Computed values

r²SCAN+rVV10 predicts that monoclinic AuAgTe2Se2 in P2/c, #13 has a ρλ along the worst axis of 359 ×10⁻¹⁶ Ω m².
DFT-r2SCAN predicts that monoclinic Fe-Ni-Pd compound FeNi6Pd2 in C2/m, #12 has a number of 3d electrons per iron atom in filled states of 6.5, a band center ε_3d − E_F of occupied Fe states of -3.65 eV, a number of 3d electrons per nickel atom in filled states of 8.8, a band center ε_3d − E_F of occupied Ni states of -2.16 eV, a number of 4d electrons per palladium atom in filled states of 9.3 and a band center ε_4d − E_F of occupied Pd states of -3.70 eV.
r²SCAN+rVV10 gives triclinic C16H16CoN2O4 in P-1, #2 an elastic modulus c44 of 26.5 GPa, an elastic modulus c55 of 10.6 GPa, an elastic modulus c66 of 12.0 GPa, an elastic modulus c14 of -2.9 GPa, an elastic modulus c15 of -0.7 GPa and an elastic modulus c16 of 3.2 GPa.
r²SCAN+U+rVV10 gives monoclinic CoRb2Br2F2 in C2/m, #12 a hole eff. mass (2° from c) of 4.0 m_e and a hole effective mass along the b axis of 7.3 m_e.
DFT-r2SCAN predicts that MnCo5Ga4 in P4/mmm has a number of 3d electrons per manganese atom in filled states of 5.7, a band center ε_3d − E_F of occupied Mn states of -2.12 eV, a number of 3d electrons per cobalt atom in filled states of 8.0, a band center ε_3d − E_F of occupied Co states of -1.74 eV, a number of 4s electrons per gallium atom in filled states of 1.1 and a band center ε_4s − E_F of occupied Ga states of -7.63 eV.
DFT-r2SCAN gives orthorhombic Ca-Zn-Sn compound Ca5Zn2Sn5 in Immm, #71 an average volume per atom of 27 A^3/atom.
DFT-r2SCAN gives Ni12PtSb3 in P4/mmm a magnitude of the Pt spin magnetic moment with spin-orbit coupling of 0.25 Bohr magnetons and a total m_s (with SOC) of 2.02 μB per formula unit.
DFT-r2SCAN gives NaTlF4 in P3121 a bandgap pressure coefficient α_P of 21.3 meV/GPa, a calculated band gap volume deformation potential of -1.41 eV, a calculated change in the smallest direct energy gap per unit volumetric strain of -1.53 eV and a bulk modulus −V(∂P/∂V) of 66.2 GPa.